Computed values

r²SCAN run on La2Pt4ZnAs3 (space group P-4m2) finished: number of 3d electrons per zinc atom in filled states = 10, mean energy of the filled zinc 3d states measured from the Fermi level = -7.59 eV, number of 4s electrons per arsenic atom in filled states = 1.6, mean energy of the filled arsenic 4s states measured from the Fermi level = -12.05 eV, number of 4p electrons per arsenic atom in filled states = 3.6, mean energy of the filled arsenic 4p states measured from the Fermi level = -4.52 eV